{"compound": "In2Al2PSb3", "space_group": "P-4m2", "method": "GW (G0W0@r2SCAN)", "calculated band gap [eV]": 1.1}
{"compound": "Cu2CdGeS2Te2", "space_group": "Fmm2", "method": "LDA", "volume [Å³/atom]": 23}
{"compound": "Mo₂NbIr", "space_group": "P4₂/mmc", "method": "optB88-vdW", "remark": "doubtful: it includes the strain energy of another functional's geometry", "energy of formation [eV/atom]": -0.2}
{"compound": "HfZrO4", "space_group": "Cmmm", "system": "+1.5% biaxial strain in the (100) plane, other dimensions held", "method": "PBEsol", "energy relative to the unstrained cell [meV/atom]": 9.777, "mean in-plane stress, positive in tension [GPa]": 8.306}